At the DFT-r2SCAN level, Na2Zn2Si2O7 (Ama2) shows a m_e* along b of 0.45 mₑ, an effective electron mass in the c direction of 0.45 mₑ and an effective electron mass in the a direction of 0.48 mₑ.
At the r2SCAN+U+rVV10 level, monoclinic CsTi₂Br₇ (P2₁/m, monoclinic) shows an effective electron mass in the c direction of 5.8 mₑ.
According to r2SCAN+rVV10, triclinic ZnIBr₂ (P1, triclinic) has a conduction-band effective mass 18° off the ac-plane normal of 2.1 mₑ and an effective mass m_n* for electrons 7° away from the a axis of 7.7 mₑ.
According to DFT-r2SCAN, Li2ScIO6 (R3) has a m_n* parallel to the (001) plane of 1.2 mₑ and an effective electron mass in the c direction of 0.98 mₑ.
According to r2SCAN+U, orthorhombic Ba₂FeWO₆ (Immm, orthorhombic) has a m_e* along b of 0.82 mₑ, an effective electron mass in the a direction of 1.2 mₑ and an effective electron mass in the c direction of 6.3 mₑ.
At the DFT-r2SCAN level, aragonite-type europium(II) carbonate shows an effective electron mass in the a direction of 1.0 mₑ, a m_e* along b of 1.1 mₑ and an effective electron mass in the c direction of 1.2 mₑ.
At the DFT-r2SCAN level, hexagonal strontium chloride phosphate (P6₃/m, hexagonal) shows a m_n* parallel to the (001) plane of 0.53 mₑ and an effective electron mass in the c direction of 0.44 mₑ.
According to r2SCAN+rVV10, monoclinic lithium hypophosphite (C2/m, monoclinic) has a m_e* along b of 0.49 mₑ, a m_e* (9° from c*) of 1.4 mₑ and an effective mass m_n* for electrons 9° away from the a axis of 2.6 mₑ.
At the r2SCAN+rVV10 level, Pb2Np3S8 (C2/m) shows an effective electron mass in the c direction of 8.3 mₑ and a m_e* along b of 13 mₑ.
According to DFT-r2SCAN, monoclinic TlGaGeF₆ (C2, monoclinic) has an effective electron mass at 12° to the c direction of 1.8 mₑ, an effective electron mass at 12° to the a* axis of 2.6 mₑ and a m_e* along b of 3.4 mₑ.
At the DFT-r2SCAN level, BaNdGaO4 (P212121) shows a m_e* along b of 0.86 mₑ, an effective electron mass in the c direction of 0.94 mₑ and an effective electron mass in the a direction of 0.98 mₑ.
According to r2SCAN+rVV10, orthorhombic LaIBr₂ (Cmcm, orthorhombic) has a m_e* along b of 1.1 mₑ, an effective electron mass in the a direction of 1.3 mₑ and an effective electron mass in the c direction of 1.6 mₑ.
At the DFT-r2SCAN level, RuAsTe (P21) shows a m_e* along b of 1.2 mₑ, an effective mass m_n* for electrons 6° away from the a axis of 1.4 mₑ and a m_e* (6° from c*) of 2.2 mₑ.
At the r2SCAN+U level, monoclinic Ba₂CrO₄ (P2₁/m, monoclinic) shows an effective mass m_n* for electrons 2° away from the a axis of 1.8 mₑ, a m_e* (2° from c*) of 13 mₑ and a m_e* along b of 24 mₑ.
According to DFT-r2SCAN, tetragonal CdZnSi₂As₄ (I-4, tetragonal) has a m_n* parallel to the (001) plane of 0.11 mₑ and an effective electron mass in the c direction of 0.12 mₑ.
At the r2SCAN+rVV10 level, rhombohedral K₂SrHgCl₆ (R3, rhombohedral) shows a m_n* parallel to the (001) plane of 0.88 mₑ and an effective electron mass in the c direction of 0.77 mₑ.
At the r2SCAN+U level, FeAsO4 (I-4) shows a m_n* parallel to the (001) plane of 6.3 mₑ and an effective electron mass in the c direction of 25 mₑ.
At the r2SCAN+rVV10 level, tetragonal RbPdVS₄ (I4/mcm, tetragonal) shows a m_n* parallel to the (001) plane of 1.6 mₑ and an effective electron mass in the c direction of 0.71 mₑ.
According to r2SCAN+rVV10, monoclinic Tl₃CeSb₂Se₆ (C2/m, monoclinic) has an effective mass m_n* for electrons 7° away from [10−1] of 0.13 mₑ, a m_e* along b of 0.34 mₑ and an effective mass m_n* for electrons 11° away from [101] of 0.36 mₑ.
According to DFT-r2SCAN, monoclinic Al₂PuCmO₆ (Cm, monoclinic) has an effective mass m_n* for electrons 12° away from the a axis of 5.7 mₑ, a m_e* along b of 5.9 mₑ and a m_e* (12° from c*) of 9.0 mₑ.
According to r2SCAN+rVV10, orthorhombic Rb₂Na₂ZrTe₄ (C222, orthorhombic) has an effective electron mass in the a direction of 1.3 mₑ, a m_e* along b of 2.0 mₑ and an effective electron mass in the c direction of 3.5 mₑ.
At the r2SCAN+rVV10 level, tetragonal NaInSnS₄ (I-4, tetragonal) shows a m_n* parallel to the (001) plane of 0.33 mₑ and an effective electron mass in the c direction of 0.36 mₑ.
According to r2SCAN+rVV10, orthorhombic TiBrCl₃ (Pmn2₁, orthorhombic) has an effective electron mass in the c direction of 9.3 mₑ, an effective electron mass in the a direction of 26 mₑ and a m_e* along b of 32 mₑ.
At the DFT-r2SCAN level, trigonal AgWSbO₆ (P-31c, trigonal) shows a m_n* parallel to the (001) plane of 0.47 mₑ and an effective electron mass in the c direction of 7.1 mₑ.